Simulation summary

Crystal  Space group  System  Functional  Remark  Result
(110)-oriented tetragonal AgAuMn surface  I4mm, #107  9.4 Å film  HSEsol  -  magnetic moment 1.6 μB per atom
orthorhombic VNbTa2O10  Amm2, #38  titanium-on-tantalum substitution (Ti_{Ta}) (site 1 of 2), 1 in 4  OFR2  doubtful: it includes the strain energy of another functional's geometry  substitution energy 1.6 eV
(010)-oriented orthorhombic CrZr2N3 surface  Immm, #71  4.5 Å film  r2SCAN  doubtful  work function 2.6 eV
rhombohedral CoRu  R-3m, #166  silver-on-ruthenium substitution (AgRu) (next to 6 Co and 6 Ru), 25% Ag  r2SCAN+rVV10  -  density of states within about 0.4 eV of the Fermi level 0.967 states/eV per atom; spin polarisation near the Fermi level -29.10 %; net spin moment of the cell 9.077 μB; largest spin moment on one atom 2.057 μB
TaS2  R-3m  -  HSE06+D3(BJ)  -  density of states within about 0.4 eV of the Fermi level 0.350 states/eV per atom
(100)-oriented tetragonal Cd3BeS4 surface  I-42m, #121  11.2 Å film  HSEsol  -  ionization energy 6.8 eV
Co5Si  P4/mmm  (110) surface, 9.1 Å film  PBEsol  -  mean distance to the nearest neighbour 2.318 Å; distance between the film's outermost nuclei 7.825 Å; shortest distance between two atoms 2.236 Å
(010)-oriented orthorhombic Cu5Ni surface  Amm2, #38  3.8 Å film  r2SCAN+rVV10  -  work function 4.6 eV
rhombohedral PdPt6La2B  R-3m, #166  yttrium-on-lanthanum substitution (YLa), 1 in 8  r2SCAN  -  density of states within about 0.4 eV of the Fermi level 0.508 states/eV per atom
Ba2AlTe4  P21/m  As substituting for Te (site 1 of 3), 1 in 16  MACE-MPA-0 (machine-learned potential)  -  substitution energy 1.5 eV
orthorhombic PdCs2SeTe  Imm2, #44  -  r2SCAN  -  lattice constant a 3.975 Å; lattice constant b 11.07 Å; lattice constant c 8.160 Å
β-InSe  P63/mmc, #194  tin-on-selenium substitution (SnSe), 1 in 16  r2SCAN+D3(BJ)  doubtful  substitution energy 3.1 eV
Y2CuAs2  P63/mmc  -  PBEsol  -  volume 20 Å³ per atom
tetragonal Ga5PtRh4  P4/mmm, #123  -  PBEsol  -  bulk modulus 206 GPa
triclinic ZrS2I2  P-1, #2  -  r2SCAN+D3(BJ)  -  formation energy -1.3 eV per atom
(100)-oriented tetragonal Sn2AgMgSr surface  I-4m2, #119  11.5 Å film  BEEF-vdW  doubtful: it includes the strain energy of another functional's geometry  surface energy 0.7 J/m²
LaAgOSe  P4/nmm  -  TASK  -  hole mass (harmonic mean over directions) 0.622 m_e
monoclinic Sn2Cd2P3As  C2, #5  -  PET-OMat-S+D3(BJ) (machine-learned potential)  -  bulk modulus 59 GPa
orthorhombic MgPb2GeSe3S  Pmm2, #25  -  r2SCAN  -  volume 25 Å³ per atom
tetragonal TaTiHf2N  P4/mmm, #123  zirconium-on-hafnium substitution (ZrHf), 1 in 12  r2SCAN+SOC  -  density of states within about 0.4 eV of the Fermi level 0.665 states/eV per atom
(10-11)-oriented rhombohedral In4AuNi2 surface  R-3m, #166  7.2 Å film  PBEsol  -  work function 4.1 eV
A15 Mo3Si  Pm-3n  Mn substituting for Si, 1 in 8  PBEsol  -  density of states within about 0.4 eV of the Fermi level 0.534 states/eV per atom; spin polarisation near the Fermi level -3.25 %; net spin moment of the cell 2.966 μB; largest spin moment on one atom 2.620 μB
triclinic GaZn3Sr3  P-1, #2  -  HSE06  -  density of states within about 0.4 eV of the Fermi level 0.544 states/eV per atom
CaCu2In  Pmma  -  r2SCAN  -  formation energy -0.3 eV per atom